Simulation summary

Crystal, Symmetry, Case, Method, Result
B2 AlRu, "Pm-3m, cubic", -, PBE, "near-Fermi-level density of states (DOS, window half-width ≈ 0.4 eV) 0.754 states/eV per atom"
tetragonal Ni5PtFeMn, "P4/mmm, tetragonal", -, PW91, "near-Fermi-level density of states (DOS, window half-width ≈ 0.4 eV) 0.900 states/eV per atom; DOS spin polarization near E_F -19.30 %; maximum site-projected spin moment 3.234 μ_B"
orthorhombic ZrB2, "Cmmm, orthorhombic", -, PBE, "near-Fermi-level density of states (DOS, window half-width ≈ 0.4 eV) 0.099 states/eV per atom; polarization-averaged intraband plasma energy 4.404 eV; ρ_0λ averaged over transport directions 22.98 10⁻¹⁶ Ω m²"
TiPtSe2Te2, P3m1, "Bi substituting for Te (site 2 of 4), 8.33% Bi", rev-vdW-DF2, "near-Fermi-level density of states (DOS, window half-width ≈ 0.4 eV) 0.418 states/eV per atom"
tetragonal Co2CaP2, "I4/mmm, tetragonal", "neutral V(Ca), 25 atoms per supercell", LDA, "near-Fermi-level density of states (DOS, window half-width ≈ 0.4 eV) 0.710 states/eV per atom; DOS spin polarization near E_F 4.63 %; total spin moment per cell 4.976 μ_B; maximum site-projected spin moment 0.474 μ_B"
orthorhombic W6Ti, "Fmmm, orthorhombic", -, PBEsol, "near-Fermi-level density of states (DOS, window half-width ≈ 0.4 eV) 0.604 states/eV per atom"
orthorhombic TlIn3SbBi3, "Amm2, orthorhombic", -, PBEsol, "near-Fermi-level density of states (DOS, window half-width ≈ 0.4 eV) 0.421 states/eV per atom"
orthorhombic GeC, "Imm2, orthorhombic", "neutral V(Ge) (site 2 of 3), 30 atoms per supercell", PBE, "near-Fermi-level density of states (DOS, window half-width ≈ 0.4 eV) 0.267 states/eV per atom"